DFT results

When Ga₁₂Al₆O₂N₁₃As₃ in P31m, no. 157 (mid pair) is calculated with r²SCAN, the shortest O···O pair distance d_min is 4.901 Å.
We ran HSE on Cs₆Na₃Ir₃O₂Cl₁₆ in P1̄, no. 2 (widely separated impurity pair) and found that its shortest O···O pair distance d_min is 5.145 Å.